Q: What does r2SCAN+rVV10 give for a free-standing (001) film of 8 cation layers cut from polar orthorhombic (Pca21) HfO2 (polar axis c, with 2 × (O replaced by 2 F) on each face per 26 Å² cell, faces named by its polarization as cut) (remark: not checked against measurements; the film left that phase as it relaxed, and what it became depends on the search)?
A: The mean bond length in cation layer 7 (counted from the polarization's positive face) is 2.111 Å and the mean bond length in cation layer 8 (counted from the polarization's positive face) is 2.077 Å.

Q: What does r2SCAN+rVV10 give for a free-standing (101) film of 8 cation layers cut from polar orthorhombic (Pca21) ZrO2 (polar axis c, at -3% biaxial strain, with 1 × (OH⁻ added on the positive face and H⁺ added on the negative face) per 35 Å² cell) (remark: not checked against measurements)?
A: The mean bond length in cation layer 7 (counted from the polarization's positive face) is 2.115 Å and the mean bond length in cation layer 8 (counted from the polarization's positive face) is 2.068 Å.

Task: estimate the r2SCAN+rVV10 result for a Pbcn Hf0.5Zr0.5O2 (011) slab in vacuum (12 cation layers) (indexed on a 4.9 × 5.7 × 5.2 Å cell, Hf and Zr in alternate planes, bare) (remark: not checked against measurements).
Answer: mean bond length in cation layer 7 (counted from the face with the higher vacuum level) 2.090 Å, mean bond length in cation layer 8 (counted from the face with the higher vacuum level) 2.086 Å, mean bond length in cation layer 9 (counted from the face with the higher vacuum level) 2.087 Å, mean bond length in cation layer 10 (counted from the face with the higher vacuum level) 2.095 Å, mean bond length in cation layer 11 (counted from the face with the higher vacuum level) 2.070 Å and mean bond length in cation layer 12 (counted from the face with the higher vacuum level) 2.023 Å